At the r²SCAN+rVV10 level, a gain peak (mostly the symmetric C-H stretch of CH3 bonded to N) in the infrared difference spectrum (after less before, reacting groups only, field normal to the surface, 20 cm-1 line width) of the step O-H* + Hf(NEtMe)4 → O-Hf(NEtMe)3* + HNEtMe on (101) surface of α-cristobalite SiO$_2$ with 4.9 Q³ silanols/nm² (1.6 nm² per periodic cell) (remark: not checked against measurements; the product may have lower forms) shows an increase in I$_{IR}$ per cell, reported as one line of the same peak amplitude of 120 km/mol.